First-principles data

Q: What does DFT (LDA) give for Ni3CoGeSi3 in Pm (remark: doubtful: the cell and its end members may not have kept one structure)?
A: The Ni4GeSi3–Co4GeSi3 mixing energy (Pm endmembers as reference) is -13.1 meV per atom.